{"compound": "beta-germanium nitride", "space_group": "P63/m", "system": "(0001) facet, t_film = 7.8 Å", "method": "PBE+D3", "remark": "doubtful: it includes the strain energy of another functional's geometry", "E_surf [J/m2]": 2.14}
{"compound": "CSi3", "space_group": "P3m1", "system": "(11-20) facet, t_film = 5.1 Å", "method": "RPBE", "remark": "doubtful: it includes the strain energy of another functional's geometry", "E_surf [J/m2]": 0.78}
{"compound": "Cr2Nb2CN", "space_group": "P4mm", "system": "(1 1 0) facet, t_film = 8.6 Å", "method": "DFT (PBEsol)", "remark": "doubtful", "E_surf [J/m2]": 2.16}
{"compound": "BaYAs", "space_group": "I4/mmm", "system": "(100) surface, 8.9 Å film", "method": "DFT (PBE)", "E_surf [J/m2]": 0.09}